Formula & Symmetry & Functional & Volume per atom [Å^3/atom] \\
\hline
InAg2Mg & Fm-3m & rSCAN & 18.7 \\